Relaxed structures from a DFT study of these cases:
- an O vacancy with added 2 H near the interface of SiO2 on Si(001) (model 3)
- an O vacancy near the interface of SiO2 on Si(001) (model 3)

They can include metastable forms and reference structures, such as a clean host or a free molecule. Learned potentials proposed many of the starting structures, and made any amorphous part.

A periodic cell (H8O68Si133, charge +2), relaxed in r2SCAN:
209
Lattice="10.8886 0 0 0 10.8886 0 0.5359 0.1607 30.0152" pbc="T T T"
O 2.806 8.197 0.14
O 8.311 2.704 0.241
Si 4.406 4.11 0.625
Si 1.653 7.107 0.593
Si 3.932 9.318 0.597
Si 1.277 1.298 0.706
Si 9.136 9.098 0.738
Si 7.246 1.558 0.766
Si 9.421 3.777 0.826
Si 7.444 7.379 0.76
Si 2.814 5.414 1.834
Si 2.826 0.038 1.947
Si 5.567 8.212 1.931
Si 8.309 5.52 1.963
Si 0.086 8.209 1.964
Si 5.671 2.768 2.052
Si 8.297 10.844 2.095
Si 10.921 2.623 2.172
Si 4.215 1.386 3.317
Si 1.477 4.094 3.309
Si 4.208 6.766 3.254
Si 1.451 9.577 3.334
Si 6.97 4.165 3.398
Si 9.701 6.793 3.367
Si 6.829 9.567 3.399
Si 9.621 1.271 3.518
Si 2.837 8.157 4.627
Si 2.838 2.738 4.677
Si 0.146 5.435 4.726
Si 5.538 5.469 4.72
Si 8.263 8.166 4.681
Si 5.516 0.041 4.755
Si 8.278 2.74 4.758
Si 0.138 10.851 4.813
Si 1.493 1.385 6.092
Si 6.896 1.391 6.103
Si 4.18 4.091 6.069
Si 9.664 4.084 6.096
Si 1.494 6.821 6.054
Si 6.91 6.825 6.076
Si 4.159 9.52 6.057
Si 9.614 9.496 6.097
Si 5.532 2.739 7.446
Si 8.274 5.447 7.426
Si 2.826 5.457 7.434
Si 10.991 8.144 7.43
Si 5.539 8.186 7.433
Si 2.825 10.886 7.44
Si 8.266 10.892 7.44
Si 11.01 2.727 7.463
Si 4.189 1.359 8.799
Si 9.629 1.362 8.809
Si 1.468 4.103 8.819
Si 6.903 4.094 8.793
Si 4.186 6.813 8.802
Si 9.628 6.8 8.799
Si 1.449 9.524 8.787
Si 6.898 9.543 8.808
Si 8.25 8.153 10.149
Si 2.851 2.737 10.154
Si 8.241 2.718 10.155
Si 10.968 5.448 10.175
Si 5.557 5.458 10.159
Si 2.809 8.173 10.154
Si 5.546 10.909 10.176
Si 10.983 10.87 10.157
Si 1.485 1.361 11.475
Si 4.223 4.087 11.533
Si 9.558 4.105 11.516
Si 1.45 6.811 11.525
Si 6.892 6.808 11.549
Si 4.196 9.522 11.513
Si 9.593 9.519 11.505
Si 6.887 1.383 11.565
Si 10.956 2.708 12.758
Si 8.187 5.422 12.95
Si 2.872 5.47 12.855
Si 10.923 8.146 12.864
Si 5.537 8.174 12.907
Si 8.215 10.844 12.882
Si 2.855 10.908 12.856
Si 5.577 2.781 12.977
Si 9.601 1.374 14.13
Si 1.431 4.087 14.077
Si 1.454 9.523 14.131
Si 4.307 1.295 14.298
Si 4.187 6.824 14.287
Si 9.555 6.798 14.258
Si 6.873 9.513 14.315
Si 6.872 4.123 14.477
Si 2.568 2.446 15.31
Si 11.023 10.926 15.41
Si 10.989 5.419 15.48
Si 2.776 8.234 15.535
Si 8.375 2.67 15.66
Si 8.231 8.138 15.673
Si 5.414 5.52 15.843
Si 5.606 10.886 15.792
O 1.323 1.339 16.028
Si 1.598 6.637 16.751
Si 10.094 3.787 16.871
H 2.684 5.606 16.915
Si 9.542 9.701 16.892
O 2.648 3.027 17.009
Si 3.972 9.629 16.954
Si 7.374 1.065 17.073
Si 6.786 7.028 17.265
Si 0.977 2.352 17.37
Si 4.011 4.244 17.42
O 8.475 10.802 17.435
H 3.046 10.578 17.645
O 5.24 3.244 17.796
O 1.06 6.991 18.246
O 10.19 8.951 18.18
H 9.791 4.174 18.256
Si 5.346 8.5 18.424
O 7.126 1.764 18.529
O 0.664 1.357 18.576
H 3.505 4.805 18.686
O 7.521 4.401 18.816
Si 6.448 3.181 18.9
O 9.47 6.466 18.922
Si 10.637 7.598 18.978
Si 7.912 5.976 19.125
O 6.023 9.778 19.215
O 4.732 7.496 19.569
Si 11.053 1.218 20.163
O 5.79 3.198 20.349
O 9.448 1.131 20.412
O 11.077 8.056 20.454
O 4.735 0.801 20.683
O 7.667 6.23 20.706
Si 5.712 10.401 20.696
O 0.795 10.702 20.671
O 0.7 2.586 20.784
O 3.263 2.926 20.999
Si 4.735 2.33 21.228
Si 4.571 7.681 21.19
O 7.116 10.901 21.281
O 1.633 4.959 21.441
Si 10.997 9.392 21.377
O 3.048 7.284 21.542
O 4.966 9.222 21.529
Si 8.673 0.245 21.566
O 9.419 9.698 21.584
Si 1.833 3.347 21.653
O 5.533 6.698 22.016
Si 7.012 6.079 22.197
Si 2.36 6.074 22.377
O 6.972 4.522 22.642
O 5.245 2.475 22.747
O 0.834 9.142 22.779
O 8.803 0.966 22.993
O 1.624 2.816 23.148
O 3.514 5.234 23.136
O 7.77 6.935 23.332
O 1.366 6.681 23.479
Si 6.221 3.452 23.614
H 2.022 3.257 23.909
Si 0.691 8.063 23.983
O 10.039 7.755 24.255
O 7.247 2.514 24.421
Si 8.15 1.17 24.464
O 5.345 4.288 24.681
Si 3.95 5.095 24.684
Si 8.611 7.194 24.7
O 7.255 10.753 24.862
O 2.752 4.21 25.329
O 4.102 6.554 25.337
O 1.382 8.642 25.297
O 9.377 1.406 25.481
O 8.745 5.782 25.493
O 7.96 8.325 25.664
O 5.455 8.829 25.712
Si 6.911 9.54 25.901
H 2.862 10.605 25.894
O 0.775 2.685 26.165
Si 4.574 7.658 26.431
Si 2.174 9.442 26.461
Si 10.173 2.214 26.63
Si 2.049 3.555 26.636
O 9.351 3.577 26.964
Si 8.981 5.16 26.975
O 3.27 8.384 27.06
O 3.139 2.595 27.335
O 5.291 4.159 27.421
O 6.956 10.193 27.39
O 5.433 6.841 27.546
O 1.659 4.763 27.623
O 1.12 9.949 27.582
O 5.405 1.448 27.73
O 10.202 6.002 27.662
O 7.62 5.347 27.819
O 10.352 1.17 27.862
Si 4.588 2.812 28.012
Si 6.04 5.442 28.103
Si 6.169 0.219 28.472
Si 0.582 5.52 28.555
Si 11.025 10.759 28.576
O 9.914 9.734 29.18
O 1.361 6.733 29.287
H 7.697 7.301 29.342
O 5.107 10.171 29.269
O 7.22 0.897 29.489
O 4.428 3.099 29.601
O 10.897 4.454 29.618
H 2.336 2.404 29.732
O 5.782 5.348 29.711
O 0.936 0.347 29.896

A periodic cell (H8O68Si133, charge +1, net moment 1 μB), relaxed in r2SCAN:
209
Lattice="10.8886 0 0 0 10.8886 0 0.5359 0.1607 30.0152" pbc="T T T"
O 2.818 8.195 0.148
O 8.332 2.705 0.243
Si 4.404 4.109 0.613
Si 1.661 7.104 0.583
Si 3.94 9.318 0.606
Si 1.288 1.281 0.689
Si 7.454 7.374 0.743
Si 9.14 9.098 0.718
Si 7.256 1.564 0.753
Si 9.447 3.777 0.816
Si 2.826 5.414 1.841
Si 5.586 8.208 1.93
Si 2.837 0.039 1.954
Si 5.68 2.773 2.045
Si 8.328 5.522 1.955
Si 0.092 8.213 1.957
Si 8.309 10.843 2.087
Si 0.064 2.622 2.162
Si 4.228 6.766 3.244
Si 4.235 1.385 3.311
Si 1.499 4.091 3.309
Si 1.464 9.571 3.323
Si 6.991 4.166 3.377
Si 9.721 6.792 3.36
Si 6.849 9.565 3.393
Si 9.642 1.272 3.494
Si 2.86 8.157 4.628
Si 2.866 2.739 4.685
Si 8.301 2.743 4.749
Si 0.17 5.437 4.728
Si 5.569 5.474 4.713
Si 8.288 8.168 4.685
Si 5.539 0.043 4.755
Si 0.154 10.848 4.806
Si 4.184 9.52 6.049
Si 1.513 1.376 6.078
Si 6.925 1.394 6.092
Si 4.227 4.093 6.056
Si 9.691 4.079 6.085
Si 1.528 6.817 6.05
Si 6.939 6.823 6.072
Si 9.641 9.497 6.095
Si 8.308 5.442 7.427
Si 2.878 5.457 7.431
Si 0.142 8.147 7.433
Si 5.567 8.188 7.433
Si 2.849 10.885 7.439
Si 8.295 10.902 7.441
Si 0.148 2.718 7.46
Si 5.575 2.747 7.453
Si 4.214 1.368 8.778
Si 9.658 1.36 8.816
Si 1.53 4.08 8.784
Si 6.955 4.093 8.806
Si 4.227 6.815 8.806
Si 9.678 6.786 8.784
Si 1.481 9.527 8.794
Si 6.922 9.555 8.792
Si 11.055 5.426 10.138
Si 8.295 8.161 10.11
Si 2.884 2.725 10.166
Si 8.297 2.726 10.194
Si 5.6 5.455 10.17
Si 2.85 8.179 10.168
Si 5.56 10.925 10.161
Si 11.019 10.88 10.176
Si 1.528 1.351 11.508
Si 4.257 4.081 11.531
Si 9.718 4.079 11.51
Si 1.507 6.778 11.512
Si 6.965 6.825 11.511
Si 9.627 9.499 11.488
Si 4.207 9.563 11.515
Si 6.882 1.396 11.556
Si 8.366 5.466 12.843
Si 10.965 8.099 12.834
Si 5.585 8.205 12.845
Si 8.219 10.835 12.824
Si 11.076 2.704 12.87
Si 2.916 5.449 12.881
Si 2.861 10.904 12.925
Si 5.565 2.775 13.004
Si 9.618 1.301 14.074
Si 1.451 9.434 14.132
Si 1.558 4.092 14.228
Si 4.277 6.856 14.228
Si 7.049 4.19 14.264
Si 9.64 6.803 14.305
Si 6.883 9.527 14.282
Si 4.161 1.39 14.372
Si 10.907 10.748 15.404
Si 8.385 2.677 15.513
Si 2.817 8.154 15.532
Si 11.065 5.414 15.571
Si 5.826 5.745 15.619
Si 8.251 8.178 15.665
Si 5.572 10.919 15.695
Si 2.988 2.969 15.759
O 1.06 0.919 16.105
H 5.825 2.83 16.166
Si 4.896 3.929 16.596
Si 10.09 3.666 16.772
Si 1.713 6.589 16.89
Si 4.007 9.617 16.895
Si 9.409 9.749 16.92
Si 7.274 1.171 16.951
Si 0.793 2.033 17.258
O 2.291 2.685 17.257
Si 6.913 7.09 17.29
H 2.756 5.633 17.359
O 8.357 10.909 17.408
H 3.082 10.536 17.619
H 9.676 4.071 18.125
O 5.106 3.965 18.222
O 1.046 7.27 18.215
O 6.868 1.958 18.328
O 9.953 9.016 18.28
Si 5.37 8.519 18.401
O 11.183 1.212 18.555
Si 6.398 3.355 19.001
O 7.623 4.425 19.019
O 9.562 6.449 18.988
Si 10.6 7.705 18.996
Si 8 6.007 19.187
O 5.977 9.805 19.249
O 4.739 7.503 19.533
Si 10.921 1.228 20.15
O 9.333 1.168 20.513
O 5.894 3.077 20.487
O 11.035 8.133 20.49
O 0.683 2.596 20.674
Si 5.657 10.38 20.741
O 4.669 0.767 20.803
O 7.715 6.345 20.761
O 0.711 10.771 20.763
O 3.276 2.949 21.04
Si 4.546 7.649 21.145
Si 4.725 2.312 21.295
O 1.596 4.951 21.4
Si 10.949 9.444 21.436
O 7.05 10.861 21.374
O 3.018 7.261 21.492
Si 8.599 0.254 21.646
Si 1.794 3.334 21.577
O 4.93 9.174 21.552
O 9.375 9.725 21.708
O 5.49 6.646 21.979
Si 6.991 6.1 22.199
Si 2.321 6.062 22.325
O 6.98 4.541 22.661
O 5.197 2.498 22.837
O 0.819 9.166 22.827
O 8.725 1.006 23.062
O 1.521 2.815 23.079
O 3.471 5.242 23.118
O 1.333 6.673 23.441
O 7.67 6.965 23.389
Si 6.2 3.496 23.638
H 1.982 3.22 23.821
Si 0.66 8.04 23.973
O 10.004 7.732 24.231
Si 8.084 1.214 24.521
O 7.205 2.573 24.505
O 5.339 4.38 24.688
Si 3.914 5.124 24.655
Si 8.574 7.211 24.705
O 7.186 10.796 24.917
O 2.746 4.202 25.312
O 4.023 6.58 25.336
O 1.326 8.556 25.336
O 8.723 5.804 25.515
O 9.316 1.416 25.55
O 7.964 8.357 25.685
O 5.442 8.823 25.719
H 2.796 10.571 25.803
Si 6.889 9.547 25.915
O 0.756 2.683 26.16
Si 4.54 7.663 26.422
Si 2.137 9.422 26.432
Si 2.035 3.559 26.607
Si 10.156 2.232 26.652
O 9.359 3.607 26.999
Si 8.969 5.184 26.987
O 3.258 8.415 27.072
O 3.118 2.606 27.334
O 5.29 4.148 27.422
O 6.938 10.173 27.42
O 5.398 6.832 27.533
O 1.638 4.777 27.587
O 1.115 9.974 27.567
O 5.381 1.443 27.732
O 10.182 6.03 27.691
O 7.605 5.359 27.834
O 10.361 1.202 27.899
Si 4.569 2.812 28.003
Si 6.021 5.444 28.09
Si 6.159 0.225 28.474
Si 0.582 5.529 28.54
Si 11.024 10.768 28.572
O 9.91 9.735 29.163
O 1.379 6.731 29.276
H 7.699 7.298 29.327
O 5.102 10.19 29.29
O 7.218 0.919 29.477
O 4.412 3.101 29.597
O 10.923 4.454 29.611
H 2.335 2.361 29.686
O 5.765 5.356 29.702
O 0.932 0.317 29.913

A periodic cell (H8O68Si133), relaxed in r2SCAN:
209
Lattice="10.8886 0 0 0 10.8886 0 0.5359 0.1607 30.0152" pbc="T T T"
O 2.815 8.19 0.146
O 8.321 2.704 0.241
Si 4.406 4.107 0.63
Si 1.661 7.099 0.603
Si 3.934 9.313 0.621
Si 1.29 1.285 0.712
Si 9.145 9.099 0.741
Si 7.251 1.562 0.769
Si 9.437 3.773 0.828
Si 7.456 7.378 0.763
Si 2.823 5.409 1.844
Si 5.58 8.208 1.938
Si 2.834 0.033 1.966
Si 8.328 5.518 1.962
Si 0.095 8.207 1.966
Si 5.679 2.77 2.054
Si 8.302 10.844 2.094
Si 0.046 2.615 2.173
Si 4.23 1.384 3.325
Si 1.492 4.085 3.318
Si 4.225 6.761 3.26
Si 1.46 9.566 3.345
Si 6.989 4.163 3.395
Si 9.718 6.789 3.374
Si 6.843 9.564 3.407
Si 9.632 1.264 3.518
Si 2.855 8.151 4.635
Si 2.859 2.736 4.691
Si 0.166 5.432 4.734
Si 5.563 5.467 4.719
Si 8.282 8.166 4.689
Si 5.533 0.04 4.763
Si 8.294 2.737 4.758
Si 0.147 10.845 4.816
Si 1.506 1.374 6.091
Si 6.915 1.393 6.108
Si 4.216 4.091 6.073
Si 9.684 4.075 6.097
Si 1.522 6.812 6.066
Si 6.933 6.822 6.081
Si 4.176 9.516 6.062
Si 9.632 9.493 6.111
Si 8.301 5.441 7.428
Si 2.868 5.453 7.441
Si 11.02 8.142 7.439
Si 5.562 8.184 7.435
Si 2.839 10.881 7.441
Si 8.284 10.899 7.448
Si 0.141 2.715 7.464
Si 5.563 2.744 7.46
Si 4.2 1.364 8.79
Si 9.649 1.359 8.826
Si 1.517 4.075 8.802
Si 6.947 4.094 8.812
Si 4.218 6.819 8.817
Si 9.67 6.779 8.799
Si 1.469 9.525 8.803
Si 6.911 9.551 8.807
Si 8.29 8.158 10.116
Si 2.865 2.712 10.175
Si 8.292 2.731 10.193
Si 11.044 5.419 10.151
Si 5.592 5.456 10.167
Si 2.838 8.183 10.173
Si 5.542 10.921 10.164
Si 11.006 10.876 10.18
Si 1.501 1.342 11.532
Si 6.878 1.392 11.544
Si 4.241 4.083 11.524
Si 9.705 4.077 11.535
Si 1.498 6.779 11.523
Si 6.953 6.826 11.518
Si 9.622 9.494 11.504
Si 4.178 9.578 11.536
Si 5.568 8.213 12.832
Si 8.209 10.84 12.819
Si 11.055 2.693 12.897
Si 2.908 5.447 12.881
Si 8.358 5.48 12.857
Si 10.964 8.097 12.851
Si 5.555 2.768 12.971
Si 2.812 10.892 12.964
Si 9.603 1.271 14.11
Si 1.568 4.075 14.238
Si 7.034 4.164 14.238
Si 4.289 6.847 14.218
Si 1.427 9.394 14.214
Si 9.647 6.804 14.332
Si 6.873 9.528 14.266
Si 4.16 1.403 14.35
Si 8.37 2.708 15.492
Si 10.872 10.717 15.492
Si 11.087 5.402 15.589
Si 5.882 5.731 15.56
Si 2.835 8.088 15.585
Si 5.525 10.912 15.647
Si 3.045 2.97 15.749
Si 8.263 8.223 15.669
O 1.058 0.904 16.118
Si 4.383 4.558 16.742
Si 10.085 3.665 16.779
Si 7.149 1.259 16.854
Si 3.986 9.626 16.897
H 3.378 5.598 17.037
Si 1.485 6.769 17.009
Si 9.275 9.842 17.009
Si 0.812 2.041 17.248
O 2.325 2.656 17.246
Si 6.895 7.12 17.24
O 8.237 0.161 17.351
H 3.05 10.538 17.613
O 0.478 7.886 17.682
H 9.676 4.062 18.139
O 6.658 2.054 18.19
O 5.002 4.098 18.184
H 2.003 6.073 18.209
Si 5.363 8.529 18.384
O 9.443 9.21 18.531
O 11.193 1.24 18.562
Si 6.282 3.448 18.908
O 7.556 4.462 18.942
Si 10.34 7.913 18.922
O 9.511 6.51 18.975
Si 7.946 6.04 19.141
O 5.996 9.796 19.241
O 4.742 7.508 19.528
Si 10.905 1.253 20.148
O 11.071 8.199 20.34
O 5.821 3.144 20.409
O 9.317 1.161 20.502
O 0.632 2.627 20.696
O 7.676 6.343 20.729
Si 5.661 10.385 20.72
O 4.69 0.785 20.751
O 0.718 10.812 20.772
O 3.235 2.92 21.037
Si 4.543 7.665 21.138
Si 4.711 2.328 21.246
O 1.597 4.957 21.405
Si 10.968 9.448 21.376
O 7.049 10.843 21.382
O 3.018 7.258 21.49
O 4.902 9.198 21.534
Si 8.604 0.225 21.632
Si 1.768 3.338 21.587
O 9.39 9.699 21.67
O 5.49 6.683 21.995
Si 6.986 6.112 22.182
Si 2.332 6.059 22.331
O 6.969 4.551 22.638
O 5.21 2.501 22.781
O 0.837 9.117 22.752
O 8.75 0.953 23.06
O 1.498 2.831 23.093
O 3.482 5.231 23.115
O 7.698 6.96 23.366
O 1.347 6.662 23.456
Si 6.203 3.488 23.604
H 1.964 3.232 23.834
Si 0.672 8.044 23.947
O 10.017 7.749 24.227
O 7.218 2.56 24.449
Si 8.094 1.199 24.506
O 5.339 4.345 24.674
Si 3.922 5.108 24.655
Si 8.586 7.215 24.695
O 7.183 10.797 24.922
O 2.746 4.2 25.315
O 4.047 6.566 25.327
O 1.348 8.613 25.282
O 9.32 1.423 25.537
O 8.739 5.812 25.508
O 7.963 8.36 25.668
O 5.441 8.819 25.724
H 2.825 10.591 25.843
Si 6.887 9.547 25.922
O 0.758 2.683 26.164
Si 4.54 7.654 26.423
Si 2.14 9.434 26.428
Si 2.037 3.559 26.618
Si 10.156 2.231 26.651
O 9.356 3.607 26.985
Si 8.974 5.188 26.985
O 3.243 8.395 27.052
O 3.123 2.606 27.337
O 5.294 4.144 27.419
O 6.936 10.17 27.424
O 5.392 6.827 27.537
O 1.095 9.963 27.548
O 1.637 4.777 27.592
O 5.382 1.436 27.733
O 10.188 6.026 27.69
O 7.604 5.366 27.817
O 10.353 1.193 27.888
Si 4.575 2.808 28.012
Si 6.022 5.439 28.098
Si 6.156 0.22 28.489
Si 0.58 5.523 28.556
Si 11.026 10.766 28.575
O 9.919 9.74 29.179
O 1.375 6.724 29.29
H 7.706 7.302 29.344
O 5.097 10.182 29.294
O 7.214 0.917 29.484
O 4.424 3.1 29.6
O 10.911 4.441 29.609
H 2.347 2.389 29.735
O 5.771 5.348 29.704
O 0.964 0.331 29.885

A periodic cell (H8O68Si133), relaxed in r2SCAN:
209
Lattice="10.8886 0 0 0 10.8886 0 0.5359 0.1607 30.0152" pbc="T T T"
O 8.316 2.707 0.241
O 2.808 8.196 0.151
Si 4.399 4.102 0.632
Si 1.658 7.099 0.605
Si 3.925 9.32 0.629
Si 1.287 1.292 0.716
Si 9.143 9.104 0.742
Si 7.246 1.565 0.774
Si 9.432 3.777 0.826
Si 7.45 7.385 0.766
Si 2.819 5.411 1.848
Si 5.574 8.216 1.943
Si 2.825 0.04 1.975
Si 8.32 5.523 1.964
Si 0.09 8.208 1.968
Si 5.672 2.772 2.06
Si 8.299 10.848 2.097
Si 10.926 2.619 2.175
Si 4.222 1.392 3.336
Si 1.482 4.091 3.322
Si 4.216 6.769 3.263
Si 1.449 9.573 3.349
Si 6.977 4.171 3.4
Si 9.708 6.795 3.378
Si 6.836 9.572 3.412
Si 9.623 1.273 3.523
Si 2.846 8.16 4.639
Si 2.848 2.747 4.699
Si 0.156 5.439 4.739
Si 5.551 5.477 4.726
Si 8.274 8.173 4.695
Si 5.528 0.048 4.771
Si 8.285 2.745 4.764
Si 0.138 10.853 4.82
Si 1.495 1.383 6.098
Si 6.907 1.403 6.12
Si 4.196 4.109 6.084
Si 9.673 4.084 6.104
Si 1.51 6.825 6.069
Si 6.921 6.831 6.088
Si 4.167 9.526 6.068
Si 9.623 9.503 6.116
Si 8.289 5.45 7.436
Si 5.55 8.194 7.443
Si 11.011 8.154 7.444
Si 2.832 10.895 7.449
Si 11.018 2.724 7.471
Si 5.55 2.762 7.461
Si 2.846 5.474 7.459
Si 8.279 10.905 7.459
Si 4.189 1.389 8.793
Si 9.643 1.369 8.838
Si 1.486 4.095 8.816
Si 6.928 4.107 8.821
Si 4.205 6.839 8.834
Si 9.654 6.796 8.801
Si 1.463 9.535 8.81
Si 6.9 9.559 8.816
Si 8.273 8.16 10.13
Si 5.54 0.06 10.16
Si 2.858 2.747 10.176
Si 8.265 2.731 10.197
Si 10.997 5.432 10.17
Si 5.577 5.472 10.184
Si 2.832 8.209 10.195
Si 11.01 10.888 10.19
Si 1.509 1.375 11.529
Si 1.489 6.777 11.516
Si 6.936 6.832 11.548
Si 9.608 9.508 11.497
Si 4.186 9.63 11.544
Si 6.865 1.399 11.572
Si 4.236 4.099 11.551
Si 9.626 4.096 11.554
Si 10.947 8.097 12.816
Si 5.576 8.266 12.833
Si 8.207 10.846 12.841
Si 11.019 2.718 12.851
Si 8.243 5.43 12.944
Si 2.905 5.473 12.898
Si 2.871 0.103 12.982
Si 5.553 2.785 13.01
Si 9.577 1.336 14.096
Si 1.439 9.47 14.073
Si 1.525 4.064 14.194
Si 4.279 6.931 14.205
Si 9.614 6.784 14.276
Si 6.877 9.547 14.315
Si 6.886 4.156 14.434
Si 4.216 1.491 14.483
Si 10.893 10.74 15.335
Si 11.056 5.41 15.517
Si 2.789 8.218 15.488
Si 8.338 2.65 15.601
Si 8.232 8.113 15.641
Si 2.975 3.101 15.826
Si 5.596 5.733 15.77
Si 5.603 10.943 15.79
O 1.062 0.822 16.134
Si 10.125 3.651 16.74
Si 1.807 6.516 16.763
Si 9.508 9.608 16.829
Si 3.681 5.061 16.902
Si 4.025 9.587 16.916
Si 7.419 1.035 17.089
Si 0.792 1.977 17.234
H 5.289 3.135 17.167
O 2.303 2.584 17.286
Si 6.945 7.006 17.287
O 8.475 10.73 17.437
O 6.032 3.675 17.463
H 3.141 10.467 17.735
H 9.805 4.06 18.118
O 10.231 8.866 18.098
O 1.233 6.994 18.237
H 3.852 4.722 18.338
Si 5.436 8.461 18.373
O 11.133 1.228 18.557
O 7.196 1.72 18.582
Si 6.704 3.236 18.882
Si 10.785 7.582 18.924
O 9.66 6.409 18.994
O 7.835 4.353 19.171
Si 8.101 5.973 19.192
O 6.067 9.744 19.217
O 4.768 7.477 19.52
Si 10.889 1.224 20.148
O 5.634 3.244 20.074
O 11.189 8.103 20.401
O 9.312 1.133 20.539
O 4.745 0.809 20.583
O 0.609 2.6 20.702
O 7.751 6.416 20.729
Si 5.679 10.382 20.662
O 0.709 10.769 20.736
O 3.198 2.89 20.965
Si 4.703 2.357 21.057
Si 4.552 7.674 21.119
Si 10.977 9.397 21.345
O 1.593 4.947 21.4
O 7.038 10.82 21.4
O 3.037 7.247 21.477
O 4.861 9.231 21.474
O 9.373 9.603 21.531
Si 8.61 0.141 21.621
Si 1.756 3.324 21.566
O 5.531 6.734 21.989
Si 7.027 6.158 22.162
Si 2.337 6.055 22.314
O 5.298 2.532 22.552
O 7.002 4.579 22.558
O 0.785 9.146 22.772
O 8.82 0.769 23.087
O 1.529 2.815 23.078
O 3.49 5.224 23.092
O 1.36 6.679 23.433
O 7.718 6.97 23.38
Si 6.239 3.474 23.477
H 1.974 3.241 23.817
Si 0.676 8.05 23.949
O 7.255 2.516 24.285
O 10.036 7.723 24.27
Si 8.111 1.155 24.477
O 5.346 4.254 24.584
Si 3.955 5.068 24.622
Si 8.593 7.213 24.718
O 7.162 10.802 24.949
O 2.767 4.188 25.301
O 4.124 6.513 25.312
O 1.374 8.618 25.271
O 9.309 1.437 25.524
O 8.718 5.804 25.526
O 7.973 8.367 25.682
O 5.446 8.804 25.725
Si 6.884 9.542 25.938
H 2.87 10.567 25.886
O 0.765 2.683 26.143
Si 4.563 7.62 26.414
Si 2.164 9.407 26.439
Si 10.165 2.225 26.636
Si 2.044 3.557 26.604
O 9.371 3.6 26.989
Si 8.979 5.178 26.998
O 3.249 8.335 27.038
O 3.125 2.605 27.332
O 5.3 4.142 27.407
O 6.926 10.155 27.443
O 5.421 6.818 27.54
O 1.638 4.773 27.578
O 1.114 9.93 27.56
O 5.386 1.436 27.727
O 10.194 6.024 27.688
O 7.617 5.34 27.847
O 10.373 1.173 27.859
Si 4.578 2.807 28.005
Si 6.033 5.427 28.105
Si 6.149 0.22 28.496
Si 0.587 5.518 28.552
Si 11.041 10.755 28.569
O 9.926 9.742 29.18
O 1.383 6.717 29.288
H 7.695 7.309 29.348
O 5.079 10.196 29.302
O 7.207 0.919 29.491
O 4.426 3.099 29.593
O 10.912 4.439 29.607
H 2.348 2.405 29.748
O 5.767 5.341 29.708
O 0.974 0.339 29.874
